Calculations on P substituting for Te in Hf3Te in P1 (1 in 8) with DFT (r2SCAN) yield a substitution energy of -1.65 eV.